Simulation summary

monoclinic HfO2 in P21/c, C on O's site next to Nb on Hf's site, charge 0, spin 1/2, on the O site with 4 Hf at a mean 2.20 Å, about C1 symmetry, nucleus: O with 3 Hf at 2.12 to 2.26 Å and 1 Nb at 2.30 Å, 2.61 Å from the atom with the most spin by PBEsol on HSE06 geometries (remark: this charge is never the stable one) → isotropic ¹⁷O hyperfine coupling a -14.2 MHz, axial ¹⁷O hyperfine coupling b (A∥ = a + 2b) -5.38 MHz, quadrupole coupling eQVzz/h of ¹⁷O -1.47 MHz, net spin on the atom (in its Voronoi cell) 0.035 electrons
α-Al2O3 in R-3c, Ge on Al's site next to N on O's site, charge +1, spin 1/2, about C1 symmetry, nucleus: O with 4 Al at 1.86 to 2.05 Å, 2.7 Å from the atom with the most spin, mean of 2 alike by DD-PBE0 on HSE06 geometries → isotropic ¹⁷O hyperfine coupling a -13.8 MHz, axial ¹⁷O hyperfine coupling b (A∥ = a + 2b) -7.06 MHz, quadrupole coupling eQVzz/h of ¹⁷O 2.39 MHz, net spin on the atom (in its Voronoi cell) 0.039 electrons
m-zirconium(IV) oxide, C-Y pair (CO–YZr), charge 0, spin 1/2, on the O site with 3 Zr at a mean 2.09 Å, about C1 symmetry, nucleus: O with 3 Zr at 2.04 to 2.15 Å, 2.74 Å from the atom with the most spin by PBEsol on HSE06 geometries → isotropic ¹⁷O hyperfine coupling a -6.14 MHz, axial ¹⁷O hyperfine coupling b (A∥ = a + 2b) -4.15 MHz, net spin on the atom (in its Voronoi cell) 0.035 electrons